A Cl atom (in Cl3W; bonded to W, and to Rh of the surface) of the adsorbed product of the step WCl4* → WCl3* + Cl* (earlier: WCl5 dissociates at its bond to Cl) on bare Rh(111) (coverage 1.01 per nm²) was studied in RPBE ΔSCF on r2SCAN+rVV10 geometries (remark: its lab check passed, but had no case like this; the product may have lower forms), where its binding energy of the Cl 2p3/2 photoemission line (zero at the Fermi level, calibrated using one measured line) equals 198.84 eV.
the reaction H2* + Br* → HBr* + H* on Sc/Si-terminated ScSi(010) (axes c < a < b) was studied in harmonic transition-state theory on RPBE//rev-vdW-DF2 (remark: probably too high; no saddle, and the path may rise further), where its 200 °C forward rate constant per site at unit coverages, log10(k/s⁻¹) equals -9.3, its 300 °C forward rate constant per site at unit coverages, log10(k/s⁻¹) equals -5.6 and its 400 °C forward rate constant per site at unit coverages, log10(k/s⁻¹) equals -2.9.
Within harmonic transition-state theory on RPBE//rev-vdW-DF2, the reaction AlH(CH3)2* → AlH(CH3)* + CH3* on Al/Ir-terminated IrAl(110) precovered with 2.9 CH2CHCH2 per nm² (1.02 nm² cell) (remark: a bond is so stretched that an adsorbate may be little more than its pieces; the barrier may be far too high, as the path may not begin at the reactant's lowest pose) is found to have a log10(k_rev/s⁻¹) at 300 °C, per site at unit coverages of -2.4.
CH3CHC* dissociation to CH2CHC* + H* at the (100) surface of iridium was studied in RPBE//rev-vdW-DF2, where its forward barrier Ea,fwd, referenced to the adsorbed reactant equals 0.83 eV.
A zinc–iron defect pair (Zn_Ga–Fe_Ga) in β-gallium sesquioxide (charge +2, spin 3, on the Ga site with 4 O at a mean 1.84 Å and the Ga site with 6 O at a mean 2.00 Å, about C1 symmetry, nucleus: O with 3 Ga at 1.87 to 2.04 Å, 5.77 Å from the atom with the most spin) was studied in HSE06 hybrid DFT (remark: the ground state is unsure), where its principal component of A(¹⁷O) with the smallest absolute value equals -2.71 MHz, its ¹⁷O A-tensor eigenvalue of intermediate magnitude equals -2.75 MHz, its ¹⁷O principal hyperfine coupling constant (largest in magnitude) equals -27.4 MHz and its core-polarization contribution to the ¹⁷O isotropic hyperfine coupling constant equals 7.00 MHz.
One impact of a neutral 50 eV Ar atom on pristine (100)-oriented Si0.5Ge0.5 surface with p(2×2)-ordered asymmetric dimers (incident along the normal, aimed at a point 0.1 Å from the highest atom, which is Ge, on a line that passes 0.09 Å from Ge at the top and 1.84 Å from Ge 1.7 Å below the top, slab at 0 K, at the moment of the greatest force on the projectile) was studied in RPBE on r2SCAN geometries (remark: not checked against measurements; one trajectory, not a mean), where its potential energy with respect to the substrate at rest and the projectile at infinite separation equals 31.76 eV.
An O atom (bonded to 2 In and 2 Zn; 2.89 Å from the defect) at interstitial H (charge +1; as a hydroxyl; nearest metals Zn at 2.4 Å, Zn at 2.4 Å, In at 2.6 Å, Ga at 2.7 Å and In at 2.9 Å) in amorphous indium gallium zinc oxide with an atomic ratio of In:Ga:Zn = 5:1:6 was studied in r2SCAN meta-GGA (remark: such values missed their lab check; a learned potential made the glass), where its ¹⁷O quadrupole coupling constant (C_Q) equals 3.22 MHz and its EFG asymmetry parameter η equals 0.86.
wurtzite GaN with Ca on 8.33% of the cation sites and Ti on 8.33% of the cation sites ((0001) film at 0% biaxial strain, one quasi-random Ga40Ca4Ti4N48 cell) was studied in r2SCAN meta-GGA (remark: not checked against measurements), where its squared thickness-mode coupling factor k_t² equals 3.3 %.
Within DD-r2SCAN, a carbon–aluminum defect pair (C_Si–Al_Si) in alpha-quartz silicon(IV) oxide (net spin moment: 1 μB for charge 0, 0 μB for charge -1) (remark: such values missed their lab check) is found to have an E(q = 0, Req of q = -1) − E(q = 0, Req of q = 0) of 2.22 eV and an E(q = -1, Req of q = 0) − E(q = -1, Req of q = -1) of 2.67 eV.
Within r2SCAN meta-GGA, a C vacancy with added 3 H near the interface of SiO2 on the polar faces of 4H-SiC (3.8 Å into the 4H-SiC from its (0001) silicon-face interface with SiO2 (interface 1)) (remark: one site in one model; not checked against measurements) is found to have an energy of the passivation reaction with atoms taken from or returned to H2 molecules, for a Fermi level in the middle of the 4H-SiC band gap (negative when exothermic) of -0.77 eV.
Within r2SCAN meta-GGA, a zinc vacancy defect (Vac_Zn) in cubic zinc monoselenide (net spin moment: 1 μB for charge +1, 0 μB for charge 0) (remark: the same atoms are lower as another defect; the spin is unsure; one charge would lose its carrier to a band; depends on the cell's size; such values missed their lab check) is found to have a spectral width of the emission at T = 0 K (e⁻ capture, initial q = +1) of 0.12 eV.
An ordered monolayer of the carboxylic acid C8H8O2 (R-COOH → RCOO* + H*, R = benzyl, H* on a surface anion) on clean α-Al2O3(0001) surface was studied in r2SCAN+rVV10 on rev-vdW-DF2 geometries (remark: this kind of calculation missed its lab check; at one density or more, includes a rearrangement of the surface), where its grafting density giving the lowest per-molecule energy (of 2.56, 3.41 and 5.11) equals 2.56 molecules/nm².
Within ωB97X-D3(BJ), the saddle point for the gas-phase NbH2F3 + AlH3 → NbH3F2 + AlH2F ligand-exchange reaction (singlet-state reaction) is found to have a breaking Nb–F bond length of 1.93 Å, a bond order (Mayer) of the Nb–F bond undergoing cleavage of 0.73, a breaking Al–H bond length of 1.73 Å, a bond order (Mayer) of the Al–H bond undergoing cleavage of 0.43, a length of the developing niobium–hydrogen bond of 1.90 Å and a Mayer bond order between the bond-forming Nb and H atoms of 0.51.
ZB Al0.75Sc0.25N containing 4.17% calcium and 4.17% hafnium (cation basis) (fully relaxed, single Al32Sc12Hf2Ca2N48 SQS) was studied in r2SCAN+rVV10, where its effective coordination number around Hf equals 4.0, its average bond length lav of Hf equals 2.048 Å, its effective coordination number around N equals 3.8 and its average bond length lav of N equals 1.951 Å.
Within r2SCAN+rVV10//rev-vdW-DF2, the elementary step CCCCC* → CCCC* + C* on CoAl(110) with mixed Al/Co termination (remark: not checked against measurements; the slab's lower magnetic state isn't used) is found to have a reaction energy relative to isolated adsorbed species, without coadsorbate interactions of -0.61 eV.
Within r2SCAN meta-GGA, an O atom (bonded to 2 In and 1 Ga; 2.56 Å from the defect) at an O vacancy (charge +2; the missing O was bonded to 3 In and 1 Ga; nearest metals Ga at 2.0 Å, In at 2.3 Å, In at 2.7 Å, In at 2.8 Å and In at 3.1 Å) in non-crystalline In-Ga oxide of metal composition In:Ga = 3:1 (remark: such values missed their lab check; a learned potential made the glass) is found to have a ¹⁷O quadrupole coupling constant (C_Q) of 6.03 MHz and an EFG asymmetry parameter η of 0.44.
The reaction Zn(C2H5)2(g) + H* → ZnC2H5* + C2H6(g) (exchange with a surface group; the molecule's C atom bonds to the surface group's H atom, and the rest of the molecule stays on the surface) at a surface Ga atom on H-terminated GaN(0001) (H on 3 of every 4 surface atoms, 1.05 nm² slab cell) was studied in ωB97M-V//r2SCAN+rVV10 (remark: not checked against measurements), where its adsorption energy before reaction (negative if bound) equals -1.11 eV and its E_rxn (separated products vs. separated reactants) equals -1.05 eV.
Within optB86b-vdW on r2SCAN geometries, vacancy-assisted tin migration in vanadium aluminium carbide in P63/mmc, no. 194 (substitutional on the Al site, paired with V_Al) (remark: not checked against measurements) is found to have a solute–vacancy binding enthalpy at 0 K (positive when the pair is bound) of 0.33 eV.
One impact of a neutral 25 eV C atom on clean Si(100) (p(2×2), buckled dimers) (0° off normal, aimed 0.1 Å from the uppermost Si, initial line of flight 0.10 Å from top Si and 1.82 Å from Si at depth 1.4 Å, T_sub = 0 K, at the time step with the largest force on the projectile) was studied in r2SCAN meta-GGA (remark: not checked against measurements; one trajectory, not a mean), where its potential energy with respect to the substrate at rest and the projectile at infinite separation equals 17.11 eV.
Within r2SCAN+rVV10//rev-vdW-DF2, the reaction Hf(MeCp)2(CH3)* → Hf(MeCp)2* + CH3* on Hf/N-terminated HfN(100) (remark: the same calculation in rev-vdW-DF2 missed its lab check) is found to have a forward barrier Ea,fwd, referenced to the adsorbed reactant of 0.55 eV.
one Si atom on free-standing monolayer h-BN with a divacancy was studied in rev-vdW-DF2 on r2SCAN+rVV10 geometries (remark: barely checked against measurements; bonds of the sheet break open), where its energy of the most stable site referenced to the pristine-sheet adatom equals -7.95 eV.
Within transition-state theory on rev-vdW-DF2//r2SCAN+rVV10, the reaction NH3 → NH2* + H* (dissociative adsorption) on clean (0001) surface of Re (cell cross-section 1.05 nm² parallel to the surface) (remark: r2SCAN+rVV10 missed its lab check on barriers) is found to have a common logarithm of the barrier-crossing frequency per free site, in s⁻¹, from the gas at 1 Torr and 300 °C of 2.7, a common logarithm of the barrier-crossing frequency per free site, in s⁻¹, from the gas at 1 Torr and 400 °C of 2.7, a log₁₀ of the first-order rate constant for reaction from the adsorbed state, in s⁻¹, at 100 °C of -0.5, a log₁₀ of the first-order rate constant for reaction from the adsorbed state, in s⁻¹, at 200 °C of 2.3, a log₁₀ of the first-order rate constant for reaction from the adsorbed state, in s⁻¹, at 300 °C of 4.1 and a log₁₀ of the first-order rate constant for reaction from the adsorbed state, in s⁻¹, at 400 °C of 5.4.
diffusion of the pair of substitutional Si and a vacancy on Al sites along the Σ5 (310)[001] symmetric tilt grain boundary in L12 Al3Sc was studied in DFT (PBEsol) (remark: not checked against measurements), where its segregation energy referenced to the identical defect in bulk Al3Sc (negative values favor segregation) equals -1.51 eV.
Within rev-vdW-DF2//r2SCAN+rVV10, the reaction Al(NH2)* + 2 F* → AlF2(NH2)(g) at the added Al atom (originally bonded to 5 F) on α-AlF3(01-12) with one added AlF3 unit (1.92 nm² cell) (remark: not checked against measurements) is found to have an energy required for desorption of the etch product of 3.39 eV.
Within r2SCAN meta-GGA, a Ga atom (bonded to 4 O; 3.28 Å from the defect) at an O vacancy holding one H (charge -1; as H on metal; the missing O was bonded to 2 Ga and 1 Zn; nearest metals Ga at 1.4 Å, Zn at 1.9 Å, Ga at 2.3 Å, Ga at 3.0 Å and Zn at 3.4 Å) in amorphous InGaZnO4 (remark: not checked against measurements; a learned potential made the glass; it may ionize in a larger cell; metals trap two of the electrons, and in HSE06 such forms are almost never as stable as charge +1; without the cell's charged background, about 0.2 eV higher per unit of positive charge; with the core hole its sign may differ) is found to have a ΔEB(Ga 1s, initial state) with respect to the pristine-film Ga average of -0.21 eV and a ΔEB(Ga 1s, initial state) with respect to the same site in the defect-free cell of -0.11 eV.
Within rev-vdW-DF2, Al(dmap)Cl2 adsorbed on Al-terminated NiAl(100) (dmap: 1-dimethylamino-2-propoxide) is found to have a shortest bond from adsorbate Al to surface Al of 2.56 Å, a shortest adsorbate-to-substrate O–Al bond distance of 1.87 Å, a shortest adsorbate-to-substrate Cl–Al bond distance of 2.36 Å, a maximum C-C bond length within the adsorbate of 1.53 Å, an intramolecular Al–O bond length of the adsorbed species of 1.90 Å and an intramolecular C–O bond length of the adsorbed species of 1.44 Å.
polar orthorhombic (Pca21) Hf0.5Zr0.5O2 with Al on 12.5% of the cation sites and Mo on 6.25% of the cation sites (fully relaxed, single Hf13Zr13Al4Mo2O64 SQS) was studied in r2SCAN+rVV10, where its average low-frequency dielectric constant at constant strain equals 26.5, its static dielectric constant for E ∥ a (long axis), clamped cell equals 19.6, its static dielectric constant along b at fixed strain equals 29.3 and its εc at fixed strain (static, polar axis) equals 30.5.
Within rev-vdW-DF2, the band of the bend of NH bonded to two Si (mixed with the torsion of NH2 bonded to Si; the lower in wavenumber of 2 such; one mode per cell) at the reacting site before the step N-H* + N-HfCl3* → (N)2HfCl2* + HCl (earlier: HfCl4 binds at N-H and loses Cl as HCl) on β-Si3N4(0001) (NH2: 6.0 nm⁻², NH: 6.0 nm⁻²) (cell covering 1.5 square nanometres) (remark: not checked against measurements) is found to have an IIR per cell (E ⊥ surface) of 0.4 km/mol.
The band of the rock of CH3 bonded to Si (mixed with the antisymmetric Si-C stretch of CH3 bonded to Si; the 3rd highest in wavenumber of 3 such; 3 modes per cell) at the reacting site after the step SiMe3(NMe2) → SiMe3* + NMe2* on bare GaAs(110) (1.4 nm² cell) was studied in DFT (PBEsol) (remark: the product may have lower forms), where its intensity-weighted ⟨ν̃_harm⟩ equals 666 cm^-1.
Within HSE06 hybrid DFT, oxygen interstitial defect in a-In-Ga-O, In/Ga = 1/2 (mean over 3 sites with 2 In + 1 Ga around the defect's anion, Fermi level at the conduction band minimum, against ½O2) (remark: a learned potential made the glass; not checked against measurements, and a related check on crystals missed) is found to have a formation energy at charge -2 of -1.45 eV.
Within DFT (PBEsol), W_3/h-La2O3(0001) (bare) (best structure from the search, no reaction with the substrate) (remark: the same calculation in r2SCAN+rVV10 missed its lab check) is found to have an Eb = [n E_adatom/slab − E_cluster/slab − (n − 1) E_slab]/n of 2.21 eV, a single-atom removal energy, referenced to an isolated adatom on the surface of 3.63 eV, an E_f/atom, referenced to the bulk metal of 3.74 eV and a binding energy per atom relative to free atoms (positive = bound) of 5.40 eV.
an intermediate of the gas-phase addition CrO2Cl2 + BCl3 → CrO(BCl2O)Cl3 (singlet, with both the old and the new bonds) was studied in ωB97X-D3(BJ), where its distance between the B and Cl atoms whose bond is broken in the reaction equals 2.05 Å, its MBO(B–Cl) for the bond broken during the reaction equals 0.62, its Cr-Cl bond distance (bond that forms during the reaction) equals 2.36 Å, its Cr-Cl Mayer bond order (bond formed by the reaction) equals 0.82, its B-O bond distance (bond that forms during the reaction) equals 1.46 Å and its B-O Mayer bond order (bond formed by the reaction) equals 0.89.